DFT results

formula; space group; system; functional; remark; result
N1 Ti1; No. 225; under uniaxial strain perpendicular to (100), in-plane lattice parameters fixed; r²SCAN; past the first instability in r2SCAN; "ΔV/V0 at 9% tensile strain 9.0 %; ΔV/V0 at 12% tensile strain 12.0 %; ΔV/V0 at 15% tensile strain 15.0 %; ΔV/V0 at 18% tensile strain 18.0 %; ΔV/V0 at 21% tensile strain 21.0 %"
gas-phase reaction SiH3(vinyl) → SiH4 + C2H2; -; -; transition-state theory on CCSD(T)//PBE0-D3(BJ); not checked against measurements; "decadic logarithm of k∞ in s⁻¹ at a temperature of 200 °C -30.1; decadic logarithm of k∞ in s⁻¹ at a temperature of 300 °C -22.4; decadic logarithm of k∞ in s⁻¹ at a temperature of 400 °C -17.0"
amorphous form of InGaZnO₄; -; "Zn atom (bonded to 5 O; 2.93 Å from the defect) at an O vacancy holding one H (charge -1; as H on metal; the missing O was bonded to 2 In and 1 Zn; nearest metals In at 2.0 Å, In at 2.1 Å, Zn at 2.4 Å, Ga at 2.8 Å and Ga at 2.9 Å)"; LAK on r²SCAN geometries; "such values missed their lab check; a learned potential made the glass; metals trap two of the electrons, and in HSE06 such forms are almost never as stable as charge +1"; ⁶⁷Zn quadrupole coupling constant (C_Q) 24.9 MHz
polar orthorhombic (Pca21) Hf0.5Zr0.5O2 with Ba on 6.25% of the cation sites and compensating vacancies on 3.12% of the O sites; -; (111) film at -2% biaxial strain, one quasi-random Hf15Zr15Ba2O62 cell; r²SCAN+rVV10; -; "volume per cation site 33.35 Å^3; mean polar shift of the anions from ideal fluorite positions 0.309 Å; half the trace of the in-plane stress tensor (tensile positive) -7.9 GPa"
gas-phase reaction SnCl3(OPh) → SnCl3 + OPh; -; -; a collision-limit estimate on ωB97M(2)//PBE0-D3(BJ); not checked against measurements; "log10(k∞,max/s⁻¹) at 200 °C -7.8; log10(k∞,max/s⁻¹) at 300 °C -3.1; log10(k∞,max/s⁻¹) at 400 °C 0.2"
polar Pca2₁ Hf₀.₅Zr₀.₅O₂ containing Ca on 3.12% of cation sites together with compensating O-site vacancies on 1.56% of O sites; -; film orientation (111), biaxial strain +1%, one Zr₁₆Hf₁₅CaO₆₃ SQS, switching path: uniform, via tetragonal; HSE06 on r²SCAN+rVV10 geometries; -; calculated electronic band gap (at the transition state) 5.5 eV
wurtzite ZnO alloyed with Li and Ga at 4.17% and 4.17% of the cation sites, respectively; -; σ = 0, monodomain, single SQS configuration, Zn₄₄Li₂Ga₂O₄₈; PBEsol; not checked against measurements; "elastic stiffness constant C11 196 GPa; elastic stiffness constant C12 117 GPa; elastic stiffness constant C13 102 GPa; elastic stiffness constant C33 206 GPa; elastic stiffness constant C44 36 GPa"
Al(CH3)Cl2 adsorbed on Rh(211); -; -; detailed balance with unit sticking on RPBE//rev-vdW-DF2; "the same calculation in rev-vdW-DF2 missed its lab check on binding energies; some starts fell apart, so it may be short-lived"; "log10(kd/s⁻¹) for desorption at 200 °C 3.9; log10(kd/s⁻¹) for desorption at 300 °C 6.3; log10(kd/s⁻¹) for desorption at 400 °C 7.9"
initially bare Si(100), with buckled dimers (p(2×2)), after adsorbing 5.1 H per nm²; -; 1.18 nm² cell; r²SCAN+rVV10; from a provisional projection; "mean ICOHP of the intact Si–Si back bonds before modification, for surface Si bonded to 1 H of the added atoms -5.59 eV; ICOHP_avg,after of retained Si–Si back bonds for surface Si coordinated by 1 added H -5.35 eV"
gaseous VCp; -; name: (cyclopentadienyl)vanadium; PBE0-D3(BJ)//ωB97X-D3(BJ); "not checked against measurements; a ground state's spin is unsure"; "EA (adiabatic) 0.40 eV; anion vertical detachment energy 0.38 eV"
cleavage of the Si–O bond in Si(OH)₃-OH by aqueous H₃PO₄; -; 3 additional explicit water molecules, 1 M etchant, associative mechanism; B3LYP-D4/C-PCM; this method missed its lab check; Gibbs free energy at 25 °C of the upper point relative to the lower point (points taken from the ωB97M-V barrier) 61.4 kJ mol⁻¹
Cu2O(100) with 5.6 bridging OH per nm² (a model of copper's native oxide); -; "reaction Ru(tmm)(CO)3 → Ru(tmm)(CO)2* + CO (Ru(tmm)(CO)3 = tricarbonyl(trimethylenemethane)ruthenium) at a full inhibitor layer of 3-hexyne (bound by hexyne + H* → C6H11*; 2.8 per nm²), 1.43 nm² cell"; optB88-vdW//r²SCAN+rVV10; "not checked against measurements; a higher saddle may lie on the way; an unconfirmed saddle"; "ΔETS (vs. separated reactants) 1.99 eV; activation barrier relative to the adsorbed state 2.65 eV; change in transition-state energy due to the inhibitor (inhibited − uninhibited, most favorable site on each) 1.32 eV"